In2 Mn9 Pr1 (P4/mbm) / PBE / enthalpy of formation 0.09 eV/atom